First-principles data

Task: estimate the transition-state theory on rev-vdW-DF2//r2SCAN+rVV10 result for the reaction C8H20NSi* → CH2* + C7H18NSi* at a full inhibitor layer of (tert-butyl)(dimethylamino)dimethylsilane (bound by SiMe2(tBu)(NMe2) → SiC8H20N* + ½ H2; 1.9 per nm²) on bare Ru(0001) (1.57 nm² cell) (remark: r2SCAN+rVV10 missed its lab check on layers' densities and losses; faster ways of decomposing weren't searched; other bonds change too; the product can fall back, so it assumes a further step that takes 1 s; the products may lie far above their lowest places; with estimated vibrations).
Answer: log10(net TOF / s⁻¹) at 150 °C, without competing reactions -3.1, log10(net TOF / s⁻¹) at 250 °C, without competing reactions -2.6, log10(net TOF / s⁻¹) at 350 °C, without competing reactions -2.3 and log10(net TOF / s⁻¹) at 450 °C, without competing reactions -2.0

Task: estimate the optB88-vdW//r2SCAN+rVV10 result for the reaction O-[C6H12BO2]* + MoO2Cl2 → O-MoO2Cl* + [C6H12BO2]Cl at a full inhibitor layer of pinacolborane (bound by HBpin + H* → BC6H12O2* + H2; 2.7 per nm²) on amorphous Al2O3 surface bearing 7.2 OH groups per nm² (1.11 nm² cell) (remark: not checked against measurements; one patch of a glass that a learned potential made; the slab has a lower form).
Answer: reaction energy before product desorption, relative to the separated reactants -0.18 eV and ΔEr for non-interacting reactants going to non-interacting products 0.65 eV

Task: estimate the transition-state theory on HSE06-D3(BJ)//r2SCAN+rVV10 result for the reaction C5H9O2* + H2O → tBuCOOH + OH* at a full inhibitor layer of pivalic acid (bound by tBuCOOH + OH* → C5H9O2* + H2O; 3.3 per nm²) on amorphous HfO2 surface bearing 6.7 OH groups per nm² (1.19 nm² cell, gas at 10 Pa) (remark: r2SCAN+rVV10 missed its lab check on layers' densities and losses; a higher saddle may lie on the way; includes a rearrangement of the surface; one patch of a glass that a learned potential made).
Answer: log10(net TOF / s⁻¹) at 150 °C, without competing reactions -3.0, log10(net TOF / s⁻¹) at 250 °C, without competing reactions -1.7, log10(net TOF / s⁻¹) at 350 °C, without competing reactions -1.2 and log10(net TOF / s⁻¹) at 450 °C, without competing reactions -1.0

Q: What does transition-state theory on ωB97M-V//r2SCAN+rVV10 give for the reaction MoO2(acac)* + H2 → MoHO2* + Hacac on amorphous Si3N4 with 4.3 NH2 and 4.3 NH per nm², carrying the product of N-H* + MoO2(acac)2 → N-MoO2(acac)* + Hacac (2.33 nm² cell, gas at 10 Pa) (remark: not checked against measurements; its edge-sharing tetrahedra may be unusually reactive; one patch of a glass that a learned potential made; the precursor's own reaction is doubtful; the reference surface relaxed to a lower form; the slab has a lower form)?
A: The Arrhenius Ea of the reaction from the adsorbed state at 250 °C is 1.56 eV, the log10 of the rate constant from the adsorbed state in s⁻¹ at 250 °C is -4.9, the log10 of the rate constant of the reverse reaction in s⁻¹ at 250 °C is 7.6 and the log10 of the reactive sticking coefficient at 250 °C is -17.4.

Q: What does transition-state theory on rev-vdW-DF2//r2SCAN+rVV10 give for the reaction Co(CO)3(NO) → Co(CO)2(NO)* + CO* at a full inhibitor layer of aniline (bound by aniline → C6H6N* + ½ H2; 5.4 per nm²), less one molecule per cell, on clean Cu(111) (1.48 nm² cell, gas at 10 Pa) (remark: not checked against measurements; the product can fall back, so it assumes a further step that takes 1 s; the top may be a constrained point on the way into the layer; with estimated vibrations)?
A: The log10(net TOF / s⁻¹) at 150 °C, without competing reactions is -29.1, the log10(net TOF / s⁻¹) at 250 °C, without competing reactions is -26.0 and the log10(net TOF / s⁻¹) at 350 °C, without competing reactions is -23.9.

Q: What does rev-vdW-DF2//r2SCAN+rVV10 give for the reaction O-H* + Ru(tmm)(CO)3 → O-Ru(CO)3(tmm·H)* (Ru(tmm)(CO)3 = tricarbonyl(trimethylenemethane)ruthenium) on GaN(0001), with OH on three in four of the top Ga atoms and H2O on the rest (1.05 nm² cell) (remark: not checked against measurements; includes a surface proton's move; other bonds change too; the polar slab has an unscreened field; the slab has a lower form)?
A: The ΔE, separated reactants → adsorbed products, annealed surface is 0.25 eV.

Q: What does transition-state theory on r2SCAN+rVV10 give for the reaction [C4H7O]* + MoF6 → F* + [C4H7O]MoF5* at a full inhibitor layer of butanal (bound by butanal → C4H7O* + ½ H2; 4.0 per nm²) on clean W(110) (1.48 nm² cell, gas at 10 Pa) (remark: not checked against measurements; from a constrained structure, not a true saddle; the adsorbed precursor is ionized, so this holds only at about one per cell; the product can fall back, so it assumes a further step that takes 1 s; the top may be a constrained point on the way into the layer; with estimated vibrations)?
A: The log10(net TOF / s⁻¹) at 250 °C, without competing reactions is 4.2, the log10(net TOF / s⁻¹) at 400 °C, without competing reactions is 1.2 and the log10(net TOF / s⁻¹) at 550 °C, without competing reactions is -1.3.

Q: What does transition-state theory on r2SCAN+rVV10 give for the reaction MoO2Cl2 → MoO2Cl* + Cl* at a full inhibitor layer of pyridine (bound by pyridine → C5H4N* + ½ H2; 4.2 per nm²) on clean Pt(111) (1.67 nm² cell, gas at 10 Pa) (remark: not checked against measurements; from a constrained structure, not a true saddle; the adsorbed precursor is ionized, so this holds only at about one per cell; the inhibitors move aside, over an unknown barrier; the product can fall back, so it assumes a further step that takes 1 s; the top may be a constrained point on the way into the layer; with estimated vibrations)?
A: The log10(net TOF / s⁻¹) at 250 °C, without competing reactions is -5.1, the log10(net TOF / s⁻¹) at 400 °C, without competing reactions is -6.9 and the log10(net TOF / s⁻¹) at 550 °C, without competing reactions is -7.9.

Task: estimate the r2SCAN+rVV10 result for tricarbonyl(trimethylenemethane)ruthenium adsorbed on a full inhibitor layer of (dimethylamino)trimethylsilane (bound by SiMe3(NMe2) + H* → SiC3H9* + C2H7N; 2.8 per nm²), less one molecule per cell, on (0001) facet of wurtzite-type ZnO bearing 5.6 bridging hydroxyl (OH) groups per square nanometer (1.44 nm² cell) (remark: not checked against measurements; the polar slab has an unscreened field).
Answer: adsorption energy of the intact molecule, negative when bound -0.86 eV

Q: What does transition-state theory on r2SCAN+rVV10 give for dicarbonyl(methylcyclopentadienyl)(nitrosyl)molybdenum adsorbed on a full inhibitor layer of bis(dimethylamino)dimethylsilane (bound by SiMe2(NMe2)2 → SiC4H12N* + C2H6N*; 1.1 per nm²) on bare TiN(100) surface (1.78 nm² cell, gas at 10 Pa) (remark: not checked against measurements; it binds more strongly between the inhibitors; with estimated vibrations)?
A: The log10 of the equilibrium fractional coverage of the molecular (non-dissociated) precursor state at 250 °C, ignoring its reactions is -1.7.

Task: estimate the transition-state theory on rev-vdW-DF2//r2SCAN+rVV10 result for the reaction O-H* + HfCl4 → O-HfCl3* + HCl at a full inhibitor layer of 3-hexyne (bound by hexyne + H* → C6H11*; 2.7 per nm²), less one molecule per cell, on amorphous WO3, OH coverage 4.1 nm⁻² (native WOx model) (1.46 nm² cell, gas at 10 Pa) (remark: not checked against measurements; one patch of a glass that a learned potential made; with estimated vibrations).
Answer: Arrhenius Ea of the reaction from the adsorbed state at 250 °C 0.61 eV, log10 of the rate constant from the adsorbed state in s⁻¹ at 250 °C 7.2 and log10 of the reactive sticking coefficient at 250 °C -3.1

Q: What does rev-vdW-DF2//r2SCAN+rVV10 give for the reaction MoO2Cl2 → MoO2Cl2* (between the inhibitors) at a full inhibitor layer of octylphosphonic acid (bound by OctPO3H2 → PC8H18O3* + ½ H2; 5.9 per nm²), less one molecule per cell, on clean Mo(110) (1.54 nm² cell) (remark: not checked against measurements; a product has no bond to the surface, and might desorb; other bonds change too; the reference layer relaxed to a lower form)?
A: The reaction energy before product desorption, relative to the separated reactants is -2.35 eV.